Calculations on an As vacancy near the heterointerface of In0.5Ga0.5P grown pseudomorphically on GaAs(001) (in GaAs, 4.9 Å from interface 1, bonded to 4 Ga atoms) with HSE06 (remark: one site in one model; a metastable level; this method missed its lab check) yield an optical (vertical) defect level for charge +3 → +2, referenced to the valence band edge of GaAs of 0.42 eV, an E_rel (q: +3 → +2, after the vertical transition) of 0.34 eV, an optical (vertical) defect level for charge +2 → +3, referenced to the valence band edge of GaAs of -0.37 eV, an E_rel (q: +2 → +3, after the vertical transition) of 0.45 eV and a mass-weighted displacement ΔQ between charge states +3 and +2 of 5.4 amu^½ Å.